GaYO3 (R32, #155), R32 ordered phase, 57% dissimilar pairs by MACE-MPA-0 (machine-learned potential) => energy difference ΔE with respect to the R32 arrangement having 71% dissimilar-atom pairs 8.905 meV atom⁻¹
GaAlO3 (R3c) by DFT-PBEsol => energy difference ΔE with respect to the R32 arrangement having 71% dissimilar-atom pairs -9.412 meV atom⁻¹